First-principles data

Formula  Space group  Case  Method  D(E) averaged from about 0.4 eV below to about 0.4 eV above EF [states/eV per atom]
CoSe(11-20) slab  P63/mmc  d_slab = 3.5 Å  r2SCAN  0.712